Calculated properties

La3SnSb2 [Immm]
functional: r²SCAN+rVV10
electrons per atom (filled shells, La 5d): 2.0
electrons per atom (filled shells, La 4f): 0.1
band centre from the Fermi level (filled shells, La 4f): -0.97 eV
electrons per atom (filled shells, Sn 5s): 1.5
band centre from the Fermi level (filled shells, Sn 5s): -6.36 eV
electrons per atom (filled shells, Sn 5p): 3.0

SrCu4Ga4 [I4/m]
functional: r2SCAN meta-GGA
electrons per atom (filled shells, Cu 3d): 9.7
band centre from the Fermi level (filled shells, Cu 3d): -3.75 eV
electrons per atom (filled shells, Ga 4s): 1.2
band centre from the Fermi level (filled shells, Ga 4s): -6.87 eV
electrons per atom (filled shells, Ga 4p): 2.6
band centre from the Fermi level (filled shells, Ga 4p): -3.80 eV

TiMnPt6 [P63/mmc]
functional: r2SCAN meta-GGA
electrons per atom (filled shells, Ti 3d): 2.8
band centre from the Fermi level (filled shells, Ti 3d): -2.73 eV
electrons per atom (filled shells, Mn 3d): 5.5
band centre from the Fermi level (filled shells, Mn 3d): -2.75 eV
electrons per atom (filled shells, Pt 5d): 9.0
band centre from the Fermi level (filled shells, Pt 5d): -3.59 eV

La2Rh3IrGe4 [P-4m2]
functional: r2SCAN meta-GGA
electrons per atom (filled shells, La 5d): 2.1
band centre from the Fermi level (filled shells, La 5d): -2.91 eV
electrons per atom (filled shells, La 4f): 0.2
band centre from the Fermi level (filled shells, La 4f): -2.17 eV
electrons per atom (filled shells, Rh 4d): 8.3
band centre from the Fermi level (filled shells, Rh 4d): -3.12 eV

Ca2RhCu [Amm2]
functional: r2SCAN meta-GGA
electrons per atom (filled shells, Rh 4d): 9.0
band centre from the Fermi level (filled shells, Rh 4d): -1.65 eV
electrons per atom (filled shells, Cu 3d): 9.8
band centre from the Fermi level (filled shells, Cu 3d): -2.90 eV

La2NiIr4P3 [P-4m2]
functional: r2SCAN meta-GGA
electrons per atom (filled shells, La 5d): 2.3
band centre from the Fermi level (filled shells, La 5d): -3.32 eV
electrons per atom (filled shells, La 4f): 0.2
band centre from the Fermi level (filled shells, La 4f): -2.35 eV
electrons per atom (filled shells, Ni 3d): 8.8
band centre from the Fermi level (filled shells, Ni 3d): -2.04 eV

ZrTaRh2 [Amm2]
functional: r2SCAN meta-GGA
electrons per atom (filled shells, Zr 4d): 2.9
band centre from the Fermi level (filled shells, Zr 4d): -2.78 eV
electrons per atom (filled shells, Ta 5d): 3.8
band centre from the Fermi level (filled shells, Ta 5d): -2.70 eV
electrons per atom (filled shells, Rh 4d): 8.2
band centre from the Fermi level (filled shells, Rh 4d): -3.26 eV

CuAuIn2 [Amm2]
functional: r2SCAN meta-GGA
electrons per atom (filled shells, Cu 3d): 9.7
band centre from the Fermi level (filled shells, Cu 3d): -3.02 eV
electrons per atom (filled shells, Au 5d): 9.6
band centre from the Fermi level (filled shells, Au 5d): -5.21 eV
electrons per atom (filled shells, In 5s): 1.3
band centre from the Fermi level (filled shells, In 5s): -5.16 eV